At the GGA-PBEsol level, CaSF6 in C2 shows a lowest optical phonon at the zone centre (negative if imaginary) of 44.29 cm⁻¹, a mean electronic relative permittivity of 2.277 and a long-wavelength refractive index (mean over directions) of 1.509.
According to GGA-PBEsol, CuGeNO in Pmmn has a lowest optical phonon at the zone centre (negative if imaginary) of 35.41 cm⁻¹.
At the optPBE-vdW level, Nb2Pd intermetallic in I4/mcm shows a lowest optical phonon at the zone centre (negative if imaginary) of 76.04 cm⁻¹.
According to r²SCAN, ScSbO4 in P2_1/c has a lowest optical phonon at the zone centre (negative if imaginary) of 122.3 cm⁻¹, a mean lattice thermal conductivity at 300 K of 21.47 W/(m K) and a mean lattice thermal conductivity at 300 K with a single isotope of each element of 21.55 W/(m K).
According to r²SCAN, Mn10PbSi in C2/m has a lowest optical phonon at the zone centre (negative if imaginary) of 89.67 cm⁻¹.
At the HSE level, YRhPtZn in F-43m shows a lowest optical phonon at the zone centre (negative if imaginary) of 112.9 cm⁻¹.
According to GGA-PBEsol, elpasolite K2LiScF6 in Fm-3m has a lowest optical phonon at the zone centre (negative if imaginary) of 48.38 cm⁻¹.
According to HISS, ZrPtCoAl intermetallic in F-43m (remark: not the ground state) has a lowest optical phonon at the zone centre (negative if imaginary) of 149.2 cm⁻¹.
According to PET-OMat-S (machine-learned potential), CdAl4As4Se in R3m has a lowest optical phonon at the zone centre (negative if imaginary) of 36.12 cm⁻¹, a mean lattice thermal conductivity at 300 K of 13.34 W/(m K), a lattice thermal conductivity across the c axis at 300 K of 17.58 W/(m K), a lattice thermal conductivity along the c axis at 300 K of 4.850 W/(m K) and a mean lattice thermal conductivity at 300 K with a single isotope of each element of 13.44 W/(m K).
At the MEAM (force field) level, CoMn3Ni4 in P4/mmm (remark: not the ground state) shows a lowest optical phonon at the zone centre (negative if imaginary) of 67.60 cm⁻¹.
According to PET-OMat-S (machine-learned potential), cobalt digermanide in Cmce ((001)-plane biaxial strain: -1.5%) has a lowest optical phonon at the zone centre (negative if imaginary) of 110.8 cm⁻¹.
At the DFT-LDA level, NiB in P63/mmc shows a lowest optical phonon at the zone centre (negative if imaginary) of 226.5 cm⁻¹.